B substituted at the Ta position in non-crystalline Ta₅₀Si₂₀N₃₀ (mean over sites) was studied in PBEsol on r²SCAN geometries (remark: not checked against measurements; a learned potential made the glass; sites were chosen for an easy hop of the host's atom), where its barrier to hop into a neighbouring Ta vacancy equals 1.51 eV.

Within PBEsol on rescaled r²SCAN geometries, the F-N complex (off-center substitutional F at the Al site, interstitial N) in aluminum (Al) in Fm3̄m (108-site supercell) (remark: not checked against measurements; may include binding to the vacancy beside F; the interaction reaches far, so further shells and periodic images may matter) is found to have a binding energy (of the most stable configuration found, positive if they attract) of 0.296 eV.

the second transition state in the aqueous oxidation of the Si-C bond of Si(OSiH3)2(OH)-CH3 (a cluster model of a low-k organosilicate) by H2O2 with F⁻ (3 further explicit waters, etchant at 1 mol/L, its parts already together, multistep oxidation; at this point: C-O forms, Si-C breaks, O-O breaks and H transfer) was studied in ωB97M-V/SMD//B3LYP-D4 (remark: probably too high, as this functional overestimates saddles with a long O-O bond), where its Si-C Wiberg bond order (bond to the leaving group) equals 0.56, its intrinsic atomic orbital charge on the central Si equals 1.79 e and its intrinsic atomic orbital charge on the leaving C equals -0.78 e.

Within HSE06 on r²SCAN geometries, a Zn atom (bonded to 3 O; to 4 O without the defect; 3.60 Å from the defect) at interstitial H (charge -1; as a hydroxyl; nearest metals In at 2.3 Å, Zn at 2.5 Å, In at 2.5 Å, In at 2.7 Å and Zn at 3.0 Å) in amorphous In-Ga-Zn-O (In:Ga:Zn = 5:1:3) (remark: such values missed their lab check; a learned potential made the glass; metals trap two of the electrons, and in HSE06 such forms are almost never as stable as charge +1; includes a lasting rearrangement of the glass) is found to have a quadrupole coupling C_Q of ⁶⁷Zn of 19.6 MHz.

Within HSE06, the niobium–zinc complex (Nb_Sn–Zn_Sn) in rutile stannic oxide (charge +1, spin 1, about C1 symmetry, nucleus: Sn with 6 O at 2.02 to 2.21 Å, 3.69 Å from the atom with the most spin) (remark: the isotropic part lacks core polarization) is found to have a principal ¹¹⁹Sn hyperfine value (smallest in size) of 54.9 MHz, a principal ¹¹⁹Sn hyperfine value (middle in size) of 57.6 MHz and a principal ¹¹⁹Sn hyperfine value (largest in size) of 65.5 MHz.

Within PBEsol, a single W adatom on W(110) with Cr in a quarter of its top layer (remark: the same calculation in r2SCAN+rVV10 missed its lab check on metal adatoms; the added element's arrangement is assumed) is found to have an adsorption energy from the free atom (negative if bound) of -8.108 eV.

CH₂CHC* → CHCHC* + H*, Al/Cu-terminated η2-CuAl(001), axes b < c < a was studied in optB88-vdW//rev-vdW-DF2 (remark: the same calculation in rev-vdW-DF2 missed its lab check), where its activation barrier from the adsorbed reactant equals 1.51 eV.

Within LC-ωPBE-D3(BJ)/SMD//B3LYP-D4 with no outer waters, the aqueous conversion of [Sc(SO4)(OH)(H2O)5] (pentagonal bipyramidal, singlet, ligand bound by 1 sulfuryl O) to [Sc(SO4)(OH)(H2O)4] (octahedral, singlet, ligand bound by 1 sulfuryl O) (balanced by liquid water; ligand, in any protonation state: sulfate) (remark: not checked against measurements) is found to have a standard Gibbs energy change at 25 °C of -23.8 kJ/mol.